Calculated properties

When InAlBi2 in R3m, No. 160 is calculated with AM05, the density of states within about 0.2 eV of the Fermi level is 0.060 states/eV per atom.
We ran r2SCAN on V5Mg in Cmmm, No. 65 (same cell size and shape as V5Al) and found that its density of states within about 0.2 eV of the Fermi level is 1.013 states/eV per atom.
We ran LDA on VFeCoGe in F-43m and found that its density of states within about 0.2 eV of the Fermi level is 0.643 states/eV per atom, its mean Fermi velocity is 1.762 10⁵ m/s, its spin polarisation near the Fermi level is 73.43 % and its largest spin moment on one atom is 0.976 μB.
Experiment gives unstrained Pd (Fm-3m) a plasma energy of 6.5 eV (crystalline, Drude range up to 0.16 eV, damping 0.16 eV, optical), a plasma energy of 5.5 eV and a plasma energy of 5.67 eV (from infrared Drude fit, optical). We ran BLYP on Pd (uniaxially strained by -0.8% along [111]) and found that its density of states within about 0.2 eV of the Fermi level is 2.483 states/eV per atom, its mean Fermi velocity is 2.548 10⁵ m/s, its Drude plasma energy (mean over directions) is 6.532 eV, its Drude plasma energy (in the basal plane) is 6.438 eV, its Drude plasma energy (along c) is 6.717 eV and its resistivity times mean free path, ρλ (mean over directions) is 4.858 10⁻¹⁶ Ω m².